Computed values

Within r²SCAN, CaYAuS₃ (Cmcm, No. 63) is found to have a mean electron mass of 0.69 m_e. Within r2SCAN+U, CoAsO₂Cl (P2₁/m, No. 11) is found to have a mean electron mass of 30.00 m_e. Cu₂MoO₄ (Fd3̄m, No. 227) was studied in r²SCAN, where its mean electron mass equals 2.00 m_e. Within r2SCAN+rVV10, ZnInSbF6 (P3) is found to have a mean electron mass of 0.78 m_e. Within r²SCAN, LiMnAlH₆ (P2₁/c, No. 14) is found to have a mean electron mass of 2.70 m_e. Within r2SCAN+rVV10, OsICl₆ (C2/m, No. 12) is found to have a mean electron mass of 2.50 m_e. Cs₄FeO₃ (P1̄, No. 2) was studied in r2SCAN+U+rVV10, where its mean electron mass equals 0.50 m_e. C14H16F3NO2 (P-1) was studied in r2SCAN+rVV10, where its mean electron mass equals 8.80 m_e.